Calculated properties

- Cu₄TiTe₄ in P4̄3m: r2SCAN density 6.30 g/cm³, energy above competing phases 13 meV/atom, cohesive energy 3.60 eV/atom
- PbSnS₃ in Pnma: r2SCAN+rVV10 density 5.90 g/cm³, cohesive energy 3.73 eV/atom [experiment: density = 5.96 g/cm³ (orthorhombic)]
- half-Heusler ScAuSn: r2SCAN density 8.87 g/cm³, energy above competing phases -165 meV/atom, cohesive energy 4.39 eV/atom
- NaCd₂InTe₄ in I4̄2m: r2SCAN+rVV10 density 5.03 g/cm³, energy above competing phases 27 meV/atom, cohesive energy 2.65 eV/atom
- Ag₁₆Ta₁₅ReO₄₈ in R3̄: r2SCAN density 9.27 g/cm³, energy above competing phases 33 meV/atom, cohesive energy 6.02 eV/atom, states at Fermi level 0.00 per eV per atom
- zinc-blende AlAs in F-43m: LDA density 3.80 g/cm³, energy above competing phases -472 meV/atom [experiment: density = 3.79 g/cm³ (298 K)]
- orthorhombic silver selenide, ISPIN = 1: r2SCAN+rVV10 density 8.30 g/cm³, cohesive energy 3.12 eV/atom, states at Fermi level 0.018 per eV per atom [experiment: Ag2Se (P212121): density = 8.216 g/cm³ (288 K), cohesive energy = 2.91 eV per atom (heats of formation)]
- Sr₂LaGaO₅ in Fmmm: r2SCAN density 5.84 g/cm³, energy above competing phases 4 meV/atom, cohesive energy 5.71 eV/atom
- TaNb₂C₃ in C2/m: PBEsol density 10.14 g/cm³, energy above competing phases 13 meV/atom, states at Fermi level 0.32 per eV per atom
- NaBa3BiO6 in R-3c: r2SCAN density 6.46 g/cm³, energy above competing phases -104 meV/atom, cohesive energy 4.70 eV/atom
- antiperovskite Sr₃PbO in Pm3̄m: r2SCAN+rVV10 density 5.94 g/cm³, energy above competing phases -56 meV/atom, cohesive energy 4.06 eV/atom, states at Fermi level 0.00 per eV per atom
- Rb₂Pt₂Ge in Cccm, ISPIN = 1: optB86b-vdW density 8.26 g/cm³, states at Fermi level 0.406 per eV per atom
- La₃MgO in Pm3̄m: r2SCAN density 5.65 g/cm³, energy above competing phases -27 meV/atom, cohesive energy 4.58 eV/atom, states at Fermi level 0.71 per eV per atom
- Tl₃AgTe₂ in P2₁/c: r2SCAN+rVV10 density 8.84 g/cm³, energy above competing phases -1 meV/atom, cohesive energy 2.83 eV/atom
- Sr₂PdZn in R3m: r2SCAN density 4.32 g/cm³, energy above competing phases -35 meV/atom, cohesive energy 2.77 eV/atom, states at Fermi level 0.56 per eV per atom
- TaWN2 in P-6m2: r2SCAN density 15.58 g/cm³, energy above competing phases 209 meV/atom, cohesive energy 7.10 eV/atom, states at Fermi level 0.41 per eV per atom